Hf1 Si2 Ta1 [R-3m], neutral V<sub>Si</sub> center, supercell of 28 atoms / PBEsol / mean outward NN displacement Δr around the defect 0.015 Å / maximum change in position of a host atom 0.049 Å